Simulation summary

PBE0 run on TmNi2B2C [I4/mmm] finished: formation energy = -0.50 eV/atom
RPBE run on CsOs2O6 [Fd-3m] finished: formation energy = -1.08 eV/atom